Calculated properties

AlInPdBa (space group R3m) was studied in HSE, where its calculated band gap equals 0.00 eV.
ordered ZrS0.5Se0.5Te (space group P3m1) (+1.6% uniaxial strain along [11-20]) was studied in TM, where its density of states within about 0.2 eV of the Fermi level equals 0.480 states/eV per atom.
Within r²SCAN, W (space group Pm-3n) (+0.5% uniaxial strain along [110]) is found to have a density of states within about 0.2 eV of the Fermi level of 0.286 states/eV per atom, an energy relative to the unstrained cell of 0.415 meV/atom and a uniaxial stress, positive in tension of 1.628 GPa.
Within r²SCAN+rVV10, CoAuP (space group F-43m) is found to have a volume of 14.9 Å³/atom.